Simulation summary

Formula, Symmetry, Theory, Remark, Mass per unit volume [g/cm³]
InTiF5, Immm, r2SCAN+U, elastically unstable, 3.19
LaV(PO4)2, C2/m, r2SCAN+U, -, 4.09
LaY2Pd, Cmcm, DFT (r2SCAN), -, 5.89
CeCo9Ge4, I4/mcm, DFT (r2SCAN), -, 8.63
K2PtS15, Cc, r2SCAN+rVV10, -, 2.80
Ca2AgWO6, P2_1/c, DFT (r2SCAN), elastically unstable, 6.20
CrNbF6, I4/mmm, r2SCAN+U, -, 3.12
Ba2In3Ga5, P-4m2, DFT (r2SCAN), -, 6.32
YMg2Zn2, I4/mmm, DFT (r2SCAN), elastically unstable, 4.26
Ca4IrGe, C2/c, DFT (r2SCAN), -, 4.20
LaZn3Ti4O12, Im-3, r2SCAN+U, -, 5.63
Ba2Rh3PdBi4, P-4m2, r2SCAN+rVV10, -, 10.1